| Crystal | Symmetry | Method | Result |
|---|---|---|---|
| Cr2Fe | P-3m1, No. 164 | PET-OMat-S (machine-learned potential) | structural energy difference relative to the Fmmm form 51.67 meV per atom |
| YTaN2O | C2/m, No. 12 | GGA-PBEsol | structural energy difference relative to the Fmmm form -16.09 meV per atom; hole effective mass (harmonic mean over directions) 0.341 m_e |